## amorphous InGaZnO4 quenched at 3 K/ps, Zn atom (bonded to 4 O; 2.48 Å from the defect) at interstitial H (charge -1; as a hydroxyl; nearest metals Ga at 2.3 Å, Zn at 2.4 Å, Zn at 2.5 Å, Zn at 2.6 Å and In at 2.6 Å)
r2SCAN results
remark: not checked against measurements; a learned potential made the glass; it may ionize in a larger cell; metals trap two of the electrons, and in HSE06 such forms are almost never as stable as charge +1; without the cell's charged background, about 0.2 eV higher per unit of positive charge; with the core hole its sign may differ
initial-state Zn 1s core-level binding energy shift relative to the Zn average in the defect-free film: 0.15 eV
initial-state ΔBE(Zn 1s) vs. the same atom without the defect: 0.20 eV

## clean Si(001)-2×1, strained by +3.0% in its plane, neutral C atom on Si's site, 2.51 nm² cell
r2SCAN+rVV10 results
remark: a bare dimer is flat rather than buckled in some state; on this stretched face a flat dimer may be lower
change in the cell's outward dipole (with C in the sixth atomic layer, from the slab with C in the ninth atomic layer): -0.01 e Å

## amorphous HfO2 with 6.7 OH per nm², reaction O-H* + Ta(NtBu)(NEt2)3 → O-Ta(NtBu)(NEt2)2* + HNEt2 (first ligand exchange), 1.19 nm² cell
r2SCAN+rVV10 results
remark: not checked against measurements; one patch of a glass that a learned potential made
adsorption energy before reaction, E(adsorbed) − E(separated): -1.73 eV
reaction energy ΔE, separated reactants → separated products, at the most favorable site found: -2.03 eV

## a-GaZnO (Ga:Zn = 2:1), O atom (bonded to 1 Ga and 3 Zn; 3.27 Å from the defect) at interstitial H (charge +1; as a hydroxyl; nearest metals Ga at 2.4 Å, Zn at 2.4 Å, Ga at 2.6 Å, Ga at 3.1 Å and Ga at 3.3 Å)
LAK on r2SCAN geometries results
remark: such values missed their lab check; a learned potential made the glass
C_Q(¹⁷O): -3.23 MHz

## diamond cubic Si (space group Fd-3m), complex of bismuth on a lattice site and selenium on a lattice site (Bi_Si–Se_Si), charge 0, spin 1/2, about C3v symmetry, nucleus: Si with 4 Si at 2.36 Å, 4.45 Å from the atom with the most spin, mean of 3 alike
DD-PBE0 on HSE06 geometries results
remark: probably depends on the cell's size
∫(ρ↑ − ρ↓) dV over the atom's Voronoi cell: 0.002 electrons

## amorphous SiO2 surface bearing 4.1 OH per square nanometer, etch step (*O)SiF3 + CHF3(g) → *OCHF2 + SiF4(g) (CHF3 breaking the last Si-O back bond; once the site has reacted with 2 HF), at the Si that starts bonded to F at 1.56, F at 1.57, F at 1.57 and O at 1.60 Å, whose 1.60 Å bond breaks, 1.45 nm² cell
r2SCAN+rVV10 results
remark: one patch of a glass that a learned potential made; one site of one small amorphous model; the saddle may be that of another motion; the surface is metastable, as it has a lower form; charges from the smooth valence density
q_Bader(reacting Si) at the TS: 3.30 e
q_Bader(reacting O) at the TS: -1.57 e
q_Bader(reacting C) at the TS: 1.69 e
q_Bader(reacting F) at the TS: -0.84 e

## in-diffusion of H at ferromagnetic Co(0001), the most weakly bound atom of an adsorbed layer of 14.7 H atoms/nm² (7 per cell), with the others left on the surface, from its most stable site on the surface to that up to 2.15 Å deep
rev-vdW-DF2 results
remark: not checked against measurements; the saddle leads to a state with another adatom moved
overall activation energy (no ZPE): 0.80 eV
ΔE_ZPE (transition state minus initial state): 0.02 eV
ν0(300 °C): 9.7e+12 s⁻¹

## zinc-blende GaP (space group F-43m), tin on the phosphorus site (Sn_P), charge 0, spin 1/2, about C1 symmetry, nucleus: Sn with 4 Ga at 2.52 to 2.66 Å, part of the defect and with the most spin
HSE06 results
∫(ρ↑ − ρ↓) dV over the atom's Voronoi cell: 0.281 electrons
s-orbital spin population in the atom's PAW sphere: 0.001 electrons
local p-channel spin population (PAW-sphere projection): 0.188 electrons
atomic d spin population ρd (PAW sphere): 0.007 electrons

## the reaction Mo(CH3NCH2)* → Mo* + CH3NCH2* on Si-terminated Mo3Si(110) precovered with 17.7 Si per nm², 1.35 nm² cell
harmonic transition-state theory on optB88-vdW//rev-vdW-DF2 results
remark: the same calculation in rev-vdW-DF2 missed its lab check on clean surfaces' barriers; the surface itself rearranges; an adsorbed state may be short-lived; the barrier may be too high, as the path starts above the reactants' lowest state; the search may have missed a lower arrangement of the layer; only an estimate, as no saddle converged
log10 of the reverse rate coefficient in s⁻¹ per surface site at 300 °C, for unit coverages of the reacting species: 0.8

## Ta (space group Im-3m), V migration by the vacancy mechanism, path: the lowest for long-range travel, on Ta's site, paired with a vacancy of Ta
RPBE results
migration barrier: 0.90 eV

## c-In2O3, manganese on the indium site (Mn_In), on the In site with 6 O neighbours at a mean 2.18 Å, net spin 3 μB at charge +1 and 4 μB at charge 0, in a metastable form at charge 0
HSE06 results
remark: such barriers missed their lab check, and real ones can be far lower
classical thermal barrier for electron capture from the 1D configuration-coordinate model, starting charge state +1: 0.08 eV
Marcus barrier for electron capture in charge state +1: 0.07 eV

## hafnium nitride (HfN) (space group Fm-3m), yttrium diffusion via vacancies, on Hf's site, paired with a vacancy of Hf
RPBE on r2SCAN geometries results
remark: not checked against measurements; activation energies built on it missed their lab check
migration barrier in all three dimensions: 4.35 eV
energy of the highest solute–vacancy exchange transition state above the lowest-energy solute–vacancy pair: 4.04 eV

## gas-phase protolysis Pt(CH3)3Cp + HBr → Pt(CH3)3Br + CpH
ωB97M-V//ωB97X-D3(BJ) results
Eckart κ(T) for the highest transition state at T = 100 °C: 1
Eckart κ(T) for the highest transition state at T = 200 °C: 1
Eckart κ(T) for the highest transition state at T = 300 °C: 1
Eckart κ(T) for the highest transition state at T = 400 °C: 1

## substrate-free (11-20) slab of 8 cation planes cut from hexagonal La2O3 (space group P-3m1), indexed on a 3.9 × 3.9 × 6.1 Å cell, with 4 H2O taken up on each face per 41 Å² cell
r2SCAN+rVV10 results
remark: not checked against measurements; some molecules are loosely bound and turn easily; sensitive to the arrangement of H
⟨q_Bader⟩ for H2O coordinated by 1 cation on the higher-E_vac surface: -0.04 e

## clean Al(111), ordered monolayer of the alcohol C18H38O (R-OH → RO* + ½ H2, R = octadecyl), 3.63 molecules per nm², 1 per cell
BEEF-vdW on rev-vdW-DF2 geometries results
remark: not checked against measurements
WF of the uncoated surface: 4.29 eV

## a-InZnO (In:Zn = 5:1), O atom (bonded to 4 In; 3.86 Å from the defect) at two interstitial H from a split H2 (charge 0; as one H on metal and a hydroxyl; the metals nearest to either H are In at 1.8 Å, Zn at 2.3 Å, In at 2.6 Å, In at 2.8 Å and In at 3.2 Å)
HSE06 on r2SCAN geometries results
remark: such values missed their lab check; a learned potential made the glass
C_Q(¹⁷O): -1.66 MHz

## a-InGaO (In:Ga = 1:5), metal atom (of those within 4 Å) whose 1s level changes most at an O vacancy (charge +2)
r2SCAN results
remark: such values missed their lab check, which had only other elements; a learned potential made the glass; some sites aren't minima in HSE06; most sites include a lasting rearrangement of the glass
absolute value of C_Q(¹¹⁵In), averaged over 6 In-occupied sites: 258 MHz
unsigned quadrupolar coupling C_Q of the ¹¹⁵In nucleus, lowest value among 6 sites where the species is In: 166 MHz
¹¹⁵In C_Q magnitude (max. of 6 In sites): 372 MHz
spread (1 s.d.) in the absolute value of the nuclear quadrupole coupling constant C_Q of ¹¹⁵In among 6 sites where the atom is indium: 88 MHz

## wurtzite AlN (space group P63mc), Ti on Al's site next to interstitial H, charge +1, spin 1/2, about Cs symmetry, nucleus: Al with 4 N at 1.88 to 1.90 Å, 3.21 Å from the atom with the most spin
HSE06 results
remark: this charge is never the stable one; the isotropic part lacks core polarization
smallest-magnitude principal component of A(²⁷Al): 14.4 MHz
intermediate-magnitude principal component of A(²⁷Al): 15.1 MHz
²⁷Al principal hyperfine constant Aii (largest in magnitude): 18.6 MHz

## wurtzite ZnO, complex of a zinc vacancy and a hydrogen interstitial (V_Zn–H_i), net spin 1 μB at charge 0 and 0 μB at charge -1
DD-r2SCAN results
mass-weighted lattice relaxation ΔQ between the 0 and -1 charge states: 2.85 amu^½ Å
peak atomic displacement for the 0/-1 charge-state pair: 0.18 Å

## hafnium boride (HfB2) (space group P6/mmm), Na_i migration
optB86b-vdW on r2SCAN geometries results
remark: not checked against measurements; may not be converged with the cell's size
solution energy at the highest saddle point, relative to bulk Na: 13.10 eV

## Al4Sb3As (space group P-43m), rhenium on the aluminum site (Re_Al), an ordered alloy
HSE06 results
highest stable charge state: 1 e
lowest stable charge state: -1 e

## gas-phase dissociation TaCl4(Me-amd)⁻ → TaCl3(Me-amd) + Cl⁻, Me-amd: N,N'-dimethylacetamidinato
ωB97M-V//ωB97X-D3(BJ) results
remark: not checked against measurements
dissociation energy at 0 K: 2.23 eV

## a-InGaO (In:Ga = 1:1), O atom (neighbours Ga at 1.91 Å (which has 5 O), Ga at 1.93 Å (5 O), In at 2.31 Å (5 O), In at 2.50 Å (6 O); 2.71 Å from the defect) at interstitial H (charge -1; as H on metal; nearest metals In at 1.8 Å, In at 2.1 Å, Ga at 2.7 Å, In at 3.2 Å and Ga at 3.4 Å)
HSE06 ΔSCF on r2SCAN geometries results
remark: not checked against measurements; a learned potential made the glass; usually not the lowest form at this charge; includes a lasting rearrangement of the glass; without the cell's charged background, about 0.2 eV higher per unit of positive charge
ΔBE(O 1s) relative to the O mean in the defect-free film: -0.09 eV

## the reaction HCOOH* → HCO* + OH* on Rh(211) precovered with 9.4 CO per nm², 1.07 nm² cell
optB88-vdW//rev-vdW-DF2 results
remark: not checked against measurements
reaction energy relative to isolated adsorbed species, without coadsorbate interactions: 0.58 eV